DFT results

Crystal, Symmetry, Case, Method, Remark, Result
Na3BiSe3, P2_13, 0.5 GPa, r²SCAN, -, volume per atom 25.2 A^3/atom
GeSSe, P3m1, "ε_[1-100] = +0.5%, uniaxial", PBE+D3(BJ), without LO-TO splitting, maximum zone-center phonon frequency (no LO-TO splitting) 349 cm-1
Zr2P2ClBr, -, 2D slab, HSE, "doubtful: the step to a band edge, which was taken from another method's bands, may not hold here", "calculated direct gap Eg,dir 1.371 eV"
CsCl-type RuTi, -, -, GGA-PBE, -, C44 87.45 GPa; ν_VRH 0.283; polycrystalline longitudinal sound velocity 6.524 km s⁻¹; transverse sound velocity vt of the polycrystalline aggregate 3.589 km s⁻¹; Debye temperature from elastic wave velocities 487.2 K
AlGaCO, R3m, 5 GPa, r²SCAN, -, lowest zone-centre optic mode frequency (negative when imaginary) 154.1 cm-1
TiVS2Se2, P2/m, -, DFT-LDA, -, "near-Fermi-level density of states (DOS, window half-width ≈ 0.2 eV) 0.623 states/eV per atom; maximum local spin moment 0.001 μB"
TiZn, Pm-3m, 9 GPa, GGA-PBEsol, without LO-TO splitting, maximum zone-center phonon frequency (no LO-TO splitting) 261 cm-1
NbMoN2, Cm, -2% biaxial strain in the (001) plane, PET-MAD-S 1.6 (machine-learned potential), -, strain-induced change in total energy 16.74 meV atom⁻¹; ⟨σ∥⟩ (tension positive) -13.02 GPa
2H-silver, -, -2% biaxial strain parallel to (0001), SCC-DFTB (tight binding), without LO-TO splitting, maximum zone-center phonon frequency (no LO-TO splitting) 110 cm-1
VCoSi, F-43m, -, r²SCAN, doubtful, hole eff. mass (directional harmonic avg.) 0.720 m0
MgGeZnO3, P3m1, -, GGA-PBEsol, -, "calculated direct gap Eg,dir 0.872 eV"
Cd3SSeTe, Cc, -, GGA-PBE, -, volume per atom 30.5 A^3/atom